Computed values

A C atom (bonded to 3 H and C; one of 2 alike) of intact adsorbed acetylacetone (enol) on dehydrated amorphous SiO₂ with strained, exposed Si sites and 1.4 free OH/nm² (surface coverage 0.69 nm⁻²) was studied in HSE06 ΔSCF on r²SCAN+rVV10 geometries (remark: not checked against measurements; one small patch, and a learned potential made the glass; the surface is metastable, as it has a lower form; at best metastable, as a reacted form is lower), where its ΔBE(C 1s) relative to the C bonded to 3 H and C in gaseous acacH, average of 2 such atoms equals 0.28 eV. Ga_Hf–Ti_Hf in hafnium zirconate (HfZrO₄) in Pc, monoclinic (polar orthorhombic phase, Hf and Zr in alternate (001) planes, charge 0, spin 1/2, about C1 symmetry, nucleus: O with 1 Hf at 2.10 Å, 1 O at 2.17 Å, 1 Ti at 2.17 Å and 1 Zr at 2.22 Å, 2.17 Å from the atom with the most spin) was studied in HSE06 hybrid DFT (remark: a lower, rearranged state exists), where its a_iso(¹⁷O) equals -74.6 MHz, its anisotropic ¹⁷O hyperfine coupling constant b (A∥ = a + 2b) equals -75.5 MHz, its e²qQ/h for ¹⁷O equals -6.60 MHz, its η_Q equals 0.08, its spin density integrated over the atom's Voronoi cell equals 0.469 electrons and its s-projected spin magnetization within the atom's PAW sphere equals 0.012 electrons. La_Zr–Vac_O in monoclinic zirconium oxide in P2₁/c, monoclinic (charge +2, spin 1/2, on the O site with 3 Zr at a mean 2.09 Å, about C1 symmetry, nucleus: Zr with 6 O at 1.98 to 2.15 Å, 2.15 Å from the atom with the most spin) was studied in DD-PBE0 on HSE06 geometries, where its ⁹¹Zr quadrupole coupling constant C_Q equals 53.7 MHz and its spin density integrated over the atom's Voronoi cell equals -0.023 electrons. the aqueous cleavage of the Si-O bond of Si(OH)3-OB(OH)3⁻ (a cluster model of borosilicate glass) by HO2⁻ (keeping its O-O bond) (1 M etchant, 3 more waters treated explicitly, associative channel) was studied in B3LYP-D4/C-PCM (remark: this method missed its lab check; continuum solvation is poor at so high a charge), where its ΔG at 25 °C from the lower to the upper of the two points defining the ωB97M-V barrier equals 69.6 kJ mol⁻¹. Within PBE0-D3(BJ)/SMD//B3LYP-D4, the aqueous Si(OH)₃-OSi(OH)₃ + H₃PO₄ + H₃O⁺ reaction (Si–O cleavage, SiO₂ cluster model) (3 extra explicit H2O, [preassociated etchant] = 1 M, associative mechanism) (remark: this method missed its lab check) is found to have a free energy of the pre-reaction complex with respect to the isolated reactants at 25 °C of 6.4 kJ mol⁻¹, a free energy of TS1 (Si–O formation with H transfer) relative to the isolated reactants at 25 °C of 61.5 kJ mol⁻¹, a Gibbs free energy change for forming the intermediate adduct from the separated reactants at 25 °C of 35.3 kJ mol⁻¹, a free energy of the second transition state (Si–O bond breaking and 2 hydrogen transfers) with respect to the isolated reactants at 25 °C of 64.1 kJ mol⁻¹ and a product-complex free energy at 25 °C, referenced to the free reactants of 24.6 kJ mol⁻¹. Within RPBE//r²SCAN+rVV10, the etch step (*N)2SiCl2 + HCl(g) → (*N)SiCl3 + *NH (HCl breaking the Si-N back bond; once the site has reacted with 1 HCl; the site also has a dative bond to *NH2) on β-Si₃N₄(0001) slab covered with 6.0 Cl/nm² and 6.0 NH/nm² (A_cell = 1.50 nm²) (remark: not checked against measurements; other bonds change too) is found to have a reaction energy from separated reactants to product at the most favorable site found of -1.41 eV. One impact of a neutral 15 eV Ar atom on silicon (100) (clean p(2×2) buckled-dimer starting surface, added fluorine coverage 13.5 nm⁻²) (polar angle 0°, aim 0.1 Å from highest Si, trajectory clearing an F at 0.8 Å above the top by 1.30 Å and an F at 0.6 Å above the top by 1.50 Å, T_slab = 0 K) was studied in r²SCAN molecular dynamics (remark: the total energy wasn't well conserved; one trajectory, not a mean), where its energy of the most energetic Si recoil in the target equals 2.86 eV and its energy of the most energetic F recoil in the target equals 2.84 eV. the reaction Rh(CH2CHCH2)3* → Rh(CH2CHCH2)2* + CH2CHCH2* on Rh(111) precovered with 5.1 H per nm² (1.57 nm² cell) was studied in rev-vdW-DF2 (remark: this method missed its lab check on clean surfaces' barriers; DFT didn't follow the whole path), where its E_TS − E(gas-phase reactant) equals -2.34 eV. Ta_Hf–Hᵢ in monoclinic hafnium dioxide (charge +1, spin 1/2, about C1 symmetry, nucleus: O with 1 Ta at 2.15 Å and 3 Hf at 2.16 to 2.25 Å, 2.15 Å from the atom with the most spin) was studied in DD-PBE0 on HSE06 geometries (remark: this charge is never the stable one), where its a_iso(¹⁷O) equals -1.14 MHz, its anisotropic ¹⁷O hyperfine coupling constant b (A∥ = a + 2b) equals -3.23 MHz, its e²qQ/h for ¹⁷O equals 0.96 MHz and its spin density integrated over the atom's Voronoi cell equals 0.029 electrons. Within RPBE on r²SCAN+rVV10 geometries, an MFM capacitor at V = 0 (film: Pca21 Hf₀.₅Zr₀.₅O₂ (001), both electrodes: Mo (110)) (8 cation planes thick, ordered alloy, bcc Mo strained to fit the film, abrupt single-domain model, polarization counted from cubic fluorite, with 1/2 F added for each outermost cation at its top interface, at the bottom electrode) (remark: the same calculation in r2SCAN+rVV10 missed its lab check; includes any change in the interface's bonding) is found to have an n-type SBH difference between polarization states (away from minus toward the electrode) of 0.00 eV. Within r²SCAN+rVV10, one NH3 molecule in GeS₂ in the amorphous state (diffusion bottleneck in a single cell, its center 2.59 Å from the closest atom of the guest-free glass, closest contact d(H–S) = 2.41 Å) (remark: a learned potential made the glass; one of the path's saddles is unconfirmed, so the barrier may be too low; a lower path may be missing) is found to have a hop distance over the barrier of 3.0 angstrom, a largest net host-atom displacement for the hop across the barrier of 0.5 angstrom, a hopping barrier for that one jump from its shallower minimum, using coarser settings of 0.08 eV and a hopping barrier for that one jump from its deeper minimum, using coarser settings of 0.61 eV. A Zn atom (bonded to 4 O; 2.76 Å from the defect) at interstitial H (charge +1; as a hydroxyl; nearest metals Zn at 2.4 Å, In at 2.6 Å, Zn at 2.8 Å, In at 2.9 Å and In at 2.9 Å) in a-In-Zn-O (cation ratio In:Zn = 2:1) was studied in r2SCAN meta-GGA (remark: such values missed their lab check; a learned potential made the glass; the sign means little, as η is near 1), where its C_Q(⁶⁷Zn) equals -14.5 MHz and its asymmetry parameter η of the electric field gradient tensor equals 0.94. Within rev-vdW-DF2, the reaction Ir(CH2CHCH2)* → Ir(CH2CHCH)* + H* on Si-terminated IrSi(011) (axes b < a < c) precovered with 15.3 Si per nm² (1.57 nm² cell) (remark: this method puts whole depositions too far uphill; the surface itself rearranges; an adsorbed state may be short-lived; the layer is metastable) is found to have an energy of reaction with all species adsorbed separately of 0.30 eV. the surface reaction SiBr₂Cl₂* → SiBrCl₂* + Br* over ZrSi₂(021), Si-terminated, axes c < a < b was studied in RPBE//rev-vdW-DF2 (remark: not checked against measurements), where its energy of reaction with all species adsorbed separately equals -1.34 eV. Cleavage through a sheet of Cu on Ni sites in the (110) plane of NiAl in Pm-3m (2.16 Cu per nm² or 1 per 4 primitive cells of the plane, neutral cell, cut between atomic planes 2.02 Å apart, with Ni and Al outermost on both sides) was studied in r²SCAN+rVV10 on r²SCAN geometries (remark: not checked against measurements), where its change in unrelaxed cleavage energy per Cu atom with respect to the pristine crystal equals -0.40 eV, its peak cohesive stress in unrelaxed cleavage, approximated by the stress at r2SCAN's peak-stress opening equals 28.5 GPa and its relative change in peak traction compared with the pure crystal, estimated at the r2SCAN peak opening equals -1.7 %. Within optB88-vdW//rev-vdW-DF2, the reaction Cu(hfac)(cod)(g) + 2 Al(C2H5)3(g) → CuAl(s) + Al(C2H5)2(hfac)(g) + cod(g) + 2 C2H4(g) + 2 C2H6(g) (cod: 1,5-cyclooctadiene, hfac: hexafluoroacetylacetonate) (remark: this method missed its lab check, putting depositions too far uphill) is found to have a ZPE-uncorrected reaction energy (electronic energies only) of -2.04 eV, a free energy of reaction, ΔG_r, at 200 °C and a partial pressure of 1 bar for each gas of -3.86 eV, a free energy of reaction, ΔG_r, at 300 °C and a partial pressure of 1 bar for each gas of -4.22 eV and a free energy of reaction, ΔG_r, at 400 °C and a partial pressure of 1 bar for each gas of -4.57 eV. Cu_Zn–N_O in zincite (zinc monoxide) (charge -1, C3v symmetry, local vibrational mode: the highest of 2, 2-fold degenerate) was studied in RPBE at r²SCAN's lattice (remark: its lab check passed, but had no case like this; may lie within the host's longitudinal optical band), where its vibrational frequency in the harmonic approximation equals 613 cm⁻¹. Within r²SCAN+rVV10, a w-Ga₀.₆₇Sc₀.₃₃N(0001) parallel-plate capacitor (CoAl(110) plates, shorted, V = 0) (8 cation planes thick, ordered alloy with zigzag chains of the rarer cation, CsCl-type CoAl strained to fit the film, abrupt single-domain model, planes numbered from the interface P points away from) (remark: not checked against measurements; the electrode is strained by up to 6.6%) is found to have a layer-averaged cation Bader charge (cation layer 1) of 1.64 e, a layer-averaged cation Bader charge (cation layer 2) of 1.69 e, a layer-averaged cation Bader charge (cation layer 3) of 1.69 e, a layer-averaged cation Bader charge (cation layer 4) of 1.70 e, a layer-averaged cation Bader charge (cation layer 5) of 1.70 e and a layer-averaged cation Bader charge (cation layer 6) of 1.69 e. the reaction Ti(CH3CH(CH3)O)4* → Ti(CH3CH(CH3)O)3* + CH3CH(CH3)O* on Si-terminated C54-TiSi2(111) precovered with 3.3 N(CH3)2 per nm² (slab cell with a surface area of 1.82 nm²) was studied in harmonic transition-state theory on RPBE//rev-vdW-DF2 (remark: only an estimate, as no saddle converged; may be too fast, as any rise to the separated fragments isn't counted; the reactant is unbound in this method, so this means little), where its log10(k_f/s⁻¹) at 200 °C equals -17.1, its log10(k_f/s⁻¹) at 300 °C equals -12.3 and its log10(k_f/s⁻¹) at 400 °C equals -8.9. In_Ga–Li_Ga in hexagonal gallium mononitride (charge 0, spin 1, about C1 symmetry, nucleus: Li with 4 N at 1.91 to 2.26 Å, part of the defect, 2.26 Å from the atom with the most spin) was studied in PBEsol on HSE06 geometries, where its isotropic hyperfine constant a(⁷Li) equals -5.29 MHz, its axial component b of the ⁷Li hyperfine tensor (A∥ = A_iso + 2b) equals -0.69 MHz, its nuclear quadrupole coupling constant of lithium-7 equals 0.28 MHz and its spin density integrated over the atom's Voronoi cell equals 0.038 electrons. the reaction Ru(Me-amd)2(CO)2* + O* → Ru(Me-amd)(CO)2* + CH3NC(CH3)(O)NCH3* on Ru(0001) (Me-amd: N,N'-dimethylacetamidinate) was studied in optB88-vdW//rev-vdW-DF2 (remark: this method puts whole depositions too far uphill; a ligand is bound by another atom than usual), where its energy of reaction with all species adsorbed separately equals 0.70 eV. Within LAK on r²SCAN geometries, an O atom (bonded to 2 In and 2 Zn; to 2 In and 1 Zn without the defect; 3.49 Å from the defect) at interstitial H (charge -1; as a hydroxyl; nearest metals Zn at 2.7 Å, In at 2.7 Å, In at 3.1 Å, Zn at 3.2 Å and Ga at 3.3 Å) in amorphous phase of In-Ga-Zn-O with 1:4:1 cation stoichiometry (remark: such values missed their lab check; a learned potential made the glass; metals trap two of the electrons, and in HSE06 such forms are almost never as stable as charge +1) is found to have a nuclear quadrupole coupling constant C_Q of ¹⁷O of 1.68 MHz. Within ωB97M-V/SMD//B3LYP-D4, the transition state in the aqueous cleavage of the Zn-S bond of Zn(OH)(H2O)2-SH (a cluster model of ZnS) by OH⁻ (3 further explicit waters, etchant at 1 mol/L, hydrolysis; at this point: Zn-O forms and Zn-S breaks) is found to have a WBI of the Zn–S bond to the leaving group of 0.07, a central Zn atomic charge (IAO) of 1.52 e, a q_IAO(leaving S) of -0.83 e and a WBI of the forming Zn–O bond of 0.09. Within r²SCAN on HSE06 geometries, Cl_C–Nᵢ in 4H-carborundum (4H polytype, charge -1, spin 1/2, on the hexagonal site of C, about Cs symmetry, nucleus: Cl with 3 Si at 1.94 to 2.41 Å and 1 N at 2.16 Å, part of the defect, 1.94 Å from the atom with the most spin) (remark: the isotropic part lacks core polarization; in a test radical the isotropic part was over 25% off the all-electron value) is found to have an isotropic part of the ³⁵Cl hyperfine interaction of 22.1 MHz and an anisotropic ³⁵Cl hyperfine parameter b (A∥ = a + 2b) of 2.83 MHz.